DFT results

We ran r2SCAN+rVV10 on diffusion of the Si self-interstitial along the coincidence interface of Pnma NiSi(010) with two sheets of graphene (supercell with 4:21 surface unit cells, rotation angle 12.6°, in-plane strains in graphene of 2.4% and 1%) (remark: the same calculation in r2SCAN missed its lab check; an idealized interface; the defect's lowest form includes an antisite, and might come apart) and found that its energy of the defect at the boundary minus that of the same defect in bulk NiSi is -2.97 eV.

We ran DFT (PBEsol) on diffusion of the Ni self-interstitial along the (110) twin boundary in MnP-type NiSi (remark: not checked against measurements) and found that its energy of the defect at the boundary minus that of the same defect in bulk NiSi is -0.08 eV.